Calculated properties

## MnSb2S4 (Pnma)
r²SCAN results
energy above hull: 12 meV/atom
cohesive energy: 3.40 eV/atom
density: 4.38 g/cm³
formation energy with spin-orbit coupling: -0.518 eV/atom
lab value: density 4.512 g/cm³ (single crystal, 295 K, X-ray density, single-crystal X-ray diffraction)